Computed values

With PBEsol, we obtain for Al diffusion along the Σ13 (510)[001] symmetric tilt grain boundary in fcc Cu (remark: the same calculation in r2SCAN missed its lab check) a segregation energy, E_seg, with respect to the most stable bulk site in Cu (negative for attraction) of -0.25 eV.
With RPBE on rescaled rev-vdW-DF2 geometries, we obtain for Ni substituting for one Ti atom at a depth of 0.4 Å in Si/Ti-terminated TiSi(210) (axes labelled so that b < c < a) (remark: the same calculation in rev-vdW-DF2 missed its lab check on pure metals) a substitutional formation energy referenced to ferromagnetic solid Ni and to solid Ti of 0.80 eV and an E_seg (vs. equivalent site 5.1 Å deep, negative when this site is preferred) of -1.25 eV.
Calculations on the reaction CH2NH* → CH2* + NH* on Al-terminated Ni2Al3(10-11) with rev-vdW-DF2 (remark: this method missed its lab check) yield a forward barrier Ea,fwd, referenced to the adsorbed reactant of 1.38 eV and an energy of the activated complex relative to the reactant in the gas phase of -1.24 eV.
Calculations on gaseous Pt(OH)(acac) (name: (acetylacetonato)(hydroxo)platinum) with binary-encounter-Bethe (BEB) theory on Hartree-Fock orbitals with an ωB97M-V threshold (remark: not checked against measurements) yield a total electron-impact ionization cross section at 10 eV of 0.282 Å², a total electron-impact ionization cross section at 12 eV of 0.945 Å², a total electron-impact ionization cross section at 15 eV of 2.54 Å², a total electron-impact ionization cross section at 20 eV of 6.47 Å², a total electron-impact ionization cross section at 30 eV of 13.0 Å² and a total electron-impact ionization cross section at 50 eV of 19.0 Å².
With r2SCAN ΔSCF, we obtain for an added O atom (bonded to 6 Ti at 2.19 to 2.21 Å; 4.3 Å into the electrode from the electrode's outer plane) at O on N's site (4.3 Å into the electrode from the electrode's outer plane) in a stack of amorphous ZrO2 between TiN(001) electrodes with 5.2 more O per nm² (remark: atoms' shifts narrowly missed their lab check; one small model of the interface; the shift's zero is unsure by a few tenths of an eV; includes this model's interface dipole) an O 1s core-level shift relative to the mean binding energy 3 to 5.5 Å from the metal in defect-free amorphous ZrO2 of 1.58 eV.
Calculations on Be_i diffusion in zinc-blende gallium monoarsenide (F-43m) (path: the lowest for long-range travel, charge +2) with r2SCAN (remark: this method missed its lab check) yield an activation energy for migration under hydrostatic strain, volume change -1.5% of 0.732 eV, an activation energy for migration under hydrostatic strain, volume change +1.5% of 0.742 eV, a migration energy at -2% biaxial strain in the (001) plane for the most favorable orientation of 0.709 eV, a migration energy at -1% strain under uniaxial stress along [110], most favorable orientation of 0.720 eV and a migration energy at +1% strain under uniaxial stress along [110], most favorable orientation of 0.717 eV.
Calculations on an O atom (bonded to 2 In and 2 Ga; 3.10 Å from the defect) at interstitial H (charge -1; as a hydroxyl; nearest metals Ga at 2.4 Å, Ga at 2.4 Å, Ga at 2.5 Å, In at 2.6 Å and Ga at 3.1 Å) in a-In-Ga-O (cation ratio In:Ga = 1:2) with r2SCAN (remark: such values missed their lab check; a learned potential made the glass; metals trap two of the electrons, and in HSE06 such forms are almost never as stable as charge +1; includes a lasting rearrangement of the glass; the sign means little, as η is near 1) yield a ¹⁷O NMR quadrupolar coupling parameter C_Q of -3.35 MHz and a η (EFG) of 0.99.
With r2SCAN, we obtain for an O vacancy with added 2 H near the interface of SiO2 on Si(001) (model 3) (0.3 Å from interface 1 on the Si side) (remark: one site in one model; not checked against measurements) a binding energy (positive if bound) relative to 2 separate atoms of interstitial H 8.3 Å into the Si (Fermi level at the VBM of Si) of 2.57 eV, a binding energy (positive if bound) relative to 2 separate atoms of interstitial H 8.3 Å into the Si (Fermi level at mid-gap of Si) of 3.33 eV and a binding energy (positive if bound) relative to 2 separate atoms of interstitial H 8.3 Å into the Si (Fermi level at the CBM of Si) of 3.22 eV.